Calculated properties

Crystal & Symmetry & Case & Method & Remark & Relative total energy (Pnma phase taken as zero) [meV/atom] \\
\hline
K2NiF4-type dicalcium silicate & - & - & rigid-ion Morse (force field) & - & 61.39 \\
cubic perovskite strontium stannate & - & - & LDA & doubtful: it includes the strain energy of another functional's geometry & 52.85 \\
cubic platinum silicide & F$\bar{4}$3m, No. 216 & - & SevenNet-0 (machine-learned potential) & - & 363.4 \\
NiGe & F-43m & - & LAK & doubtful: it includes the strain energy of another functional's geometry & 560.2 \\
tetragonal strontium hafnate & I4/mcm, No. 140 & - & PET-MAD-S 1.6+D3(BJ) (machine-learned potential) & - & 8.52 \\
hexagonal barium hydride & P6$_3$/mmc, No. 194 & - & LDA & doubtful: it includes the strain energy of another functional's geometry & -0.82 \\
SnS & F-43m & - & LDA & - & 410.0 \\
rhombohedral barium carbonate & R32, No. 155 & - & SCAN & doubtful: it includes the strain energy of another functional's geometry & 71.61 \\
cubic bismuth trifluoride & - & initial space group P$\bar{4}$3m & PBEsol & - & 223.8 \\
NiSi & P63/mmc & - & LDA & doubtful: it includes the strain energy of another functional's geometry & 548.2 \\
cubic tin selenide & F$\bar{4}$3m, No. 216 & - & r²SCAN+rVV10 & - & 385.4 \\
trigonal magnesium orthosilicate & P$\bar{3}$m1, No. 164 & - & TPSS & doubtful: it includes the strain energy of another functional's geometry & 60.56 \\